Formula, Case, Method, Remark, Result
TS for P penetration into the Co/Si-terminated CoSi2(110) surface, "1.2 P atoms/nm², between its most stable site up to 2.15 Å deep and that 2.15 to 4.3 Å deep", rev-vdW-DF2, the saddle leads to a state with a displaced host atom, vibrational frequency of P in the fixed host (lower of two modes across the path) 308 cm⁻¹; vibrational frequency of P in the fixed host (higher of two modes across the path) 351 cm⁻¹
subsurface interstitial P under the Pd(111) surface, "1.7 P atoms/nm², most stable site 2.15 to 4.3 Å deep", rev-vdW-DF2, -, vibrational frequency of P in the fixed host (lowest of three modes) 401 cm⁻¹; vibrational frequency of P in the fixed host (middle of three modes) 402 cm⁻¹; vibrational frequency of P in the fixed host (highest of three modes) 451 cm⁻¹
the transition state for diffusion of P into the Si-terminated C49-TiSi2(021) surface, "axes a < c < b, 1.2 P atoms/nm², between its most stable site on the surface and that up to 2.37 Å deep", rev-vdW-DF2, the real surface would probably be partly covered by its own adatoms; the saddle leads to a state with a displaced host atom, vibrational frequency of P in the fixed host (lower of two modes across the path) 366 cm⁻¹; vibrational frequency of P in the fixed host (higher of two modes across the path) 393 cm⁻¹